K2SO4 in P21/m, no spin; r2SCAN+rVV10; density: 2.55 g/cm³; cohesive energy: 4.38 eV/atom [observed: K2SO4 (Pnma): density = 2.662 g/cm³ (specific gravity)]
double perovskite In2MnNiO6; r2SCAN+rVV10; density: 7.12 g/cm³; energy above competing phases: 41 meV/atom; cohesive energy: 4.89 eV/atom
Ag2HfTe3 in C2/m; G₀W₀@HSE06 with spin-orbit coupling; inversion energy by G0W0 (negative if inverted): 1.19 eV; margin of the class by G0W0: 1.19 eV
thallium indium gallium telluride TlIn2GaTe4 in I222, no. 23, (010) face; r²SCAN; surface energy: 0.2 J/m²
strontium cadmium oxide Sr3CdO4 in Cmmm, no. 65, (201) face; r²SCAN; surface energy: 0.6 J/m²
vanadium gallium nitride V3GaN in Cmcm, no. 63; r²SCAN; energy of formation: -0.8 eV per atom
kagome-staircase V2Ni3O8; r²SCAN; energy of formation: -2.0 eV per atom
Al2Ge4O10(O2) in P-1; a fit to the RPA's screening (on r2SCAN's bands); inverse range of the screening: 1.38 Å⁻¹
strontium palladium nitride Sr8PdN4 in R-3m, no. 166; r2SCAN+rVV10; energy of formation: -0.7 eV per atom
cesium lutetium zinc telluride CsLuZnTe3 in Cmcm, no. 63; AMSET without the carriers' screening of phonons (r2SCAN's bands fitted to HSE06's, with spin-orbit coupling); mobility of electrons at 600 K by AMSET: 13 cm²/(V s); peak power factor with electrons at 600 K by AMSET: 6.7 μW/(cm K²); Seebeck coefficient with 10¹⁹ electrons per cm³ at 600 K by AMSET: -381 μV/K; peak figure of merit with electrons at 600 K for an assumed lattice: 0.33; mobility of electrons at 600 K by AMSET along the second-best axis: 5 cm²/(V s); rate at which polar phonons scatter electrons in the pure crystal at 600 K: 286.8 per ps
La2Cu4Zn5 in Fmmm, (011) surface; r²SCAN; work function: 3.2 eV
Mn in Im-3m, (310) surface; r²SCAN; surface energy: 1.8 J/m²
Li4CdIn3 intermetallic in Im-3m, no. 229; r2SCAN+rVV10; volume: 18 Å³ per atom
NiAs-type MgSe; Boltzmann equation in r2SCAN+rVV10; share of the lattice thermal conductivity that is tunnelling between modes at 300 K by the Boltzmann equation in r2SCAN: 3.00 %; ratio of the best direction's lattice thermal conductivity to the worst's at 300 K by the Boltzmann equation in r2SCAN: 1.45; lattice thermal conductivity in its worst direction at 300 K by the Boltzmann equation in r2SCAN: 4.69 W/(m K); mean width of the phonons, as a share of their frequency, at 300 K by the Boltzmann equation in r2SCAN: 2.57 %; mean lattice thermal conductivity in r2SCAN with dispersion forces at 300 K: 5.39 W/(m K)
praseodymium bismuth oxide Pr2BiO2 in I4/mmm, no. 139; Meep, on r2SCAN; wire-grid extinction ratio at 365 nm: 11.8 dB; wire-grid transmittance at 365 nm: 78 %
Y3Pd in Pnma; r²SCAN; density: 5.48 g/cm³; energy above competing phases: -12 meV/atom; cohesive energy: 4.61 eV/atom; states at Fermi level: 0.94 per eV per atom
Nb5Al2C3 in R-3m; PBEsol; shear modulus: 135 GPa; Young's modulus: 331 GPa
Ta4SiC2 in Cmcm, no. 63; r²SCAN; mean ε2 of the transitions between bands from 800 to 2500 nm: 49.7; mean absorption of a small sphere in water from 700 to 1350 nm: 4.2 μm² per μm³; mean absorption of a small sphere in water from 400 to 700 nm: 13.3 μm² per μm³
lanthanum rhodium silicide LaRh2Si2 in I4/mmm, no. 139; r²SCAN; volume: 18 Å³ per atom
thulium platinum telluride Tm5Pt2Te2 in Cmce, no. 64; Boltzmann equation in r2SCAN (remark: without scattering by electrons; metallic, and in good metals electrons carry most of the heat; the lattice part leaves out scattering by electrons, so may be too high); ratio of the lattice thermal conductivity in r2SCAN at 300 K in the best direction to that in the worst: 1.12; lattice thermal conductivity in r2SCAN at 300 K in the worst direction: 1.02 W/(m K); mean lattice thermal conductivity at 300 K by the Boltzmann equation in r2SCAN: 1.09 W/(m K)
CoPd2 intermetallic in Immm, no. 71; r²SCAN; volume: 14 Å³ per atom
scandium zirconium oxide Sc2Zr5O13 in R3, no. 146; HSE06; calculated least direct gap: 5.56 eV; calculated band gap with spin-orbit coupling: 5.45 eV
magnesium titanium nitride MgTi4N5 in I4/m, no. 87, wavelength: 633, thickness: 10; r2SCAN, from the optical spectrum; plasma energy of the free electrons: 5.10 eV
aluminum sulfide Al2S3 in R-3c, no. 167; a thermal average over PBEsol's bands (fitted to HSE06's); electrons' conductivity mass on HSE06's bands: 0.475 mₑ
In4Sb2Se9 in P-3c1, no. 165; HSE06; calculated band gap: 0.8 eV
La3YTi4O14 in R-3m; r²SCAN; volume: 13 Å³ per atom
MgAg2SiTeSe3 in Cm, no. 8, (001) face; r²SCAN; surface energy: 0.3 J/m²
yttrium zinc germanide YZnGe in P6_3/mmc, no. 194; r²SCAN; spin polarisation of the current, negative for the minority spin: 0.00 %; lowest plasma frequency of any direction: 1.81 eV; highest plasma frequency of any direction: 2.95 eV; resistivity times mean free path: 41.0 10⁻¹⁶ Ω m²; resistivity times mean free path, along the best axis: 33.0 10⁻¹⁶ Ω m²; resistivity times mean free path, along the worst axis: 79.5 10⁻¹⁶ Ω m²
AlNb4C3 MAX phase; r²SCAN; density: 6.95 g/cm³; energy above competing phases: 11 meV/atom; cohesive energy: 7.16 eV/atom; states at Fermi level: 0.28 per eV per atom [observed: density = 7.06 g/cm³ (theoretical density from lattice parameters)]
copper vanadium oxide CuV2O6 in P-1, no. 2; HSE06; calculated least direct gap: 3.73 eV
Ti3Nb2Ge3 in P63/mcm; r2SCAN with the coupling to phonons; Sommerfeld coefficient γ in r2SCAN, with any correction for spin-orbit coupling: 17.21 mJ/(mol K²)
rubidium potassium selenide Rb2K12Se7 in R-3, no. 148, temperature: 300; Boltzmann equation in r2SCAN; mean lattice thermal conductivity at 300 K by the Boltzmann equation in r2SCAN: 1.56 W/(m K); lattice thermal conductivity in r2SCAN at 300 K in the worst direction: 1.56 W/(m K); ratio of the best direction's lattice thermal conductivity to the worst's at 300 K by the Boltzmann equation in r2SCAN: 1.01; mean width of the phonons, as a share of their frequency, at 300 K by the Boltzmann equation in r2SCAN: 2.75 %